Cu5Pd6V in Cmmm, (0 1 0) surface, 5.8 Å thick film | HSE06 hybrid DFT | density of states within about 0.2 eV of the Fermi level: 0.402 states/eV per atom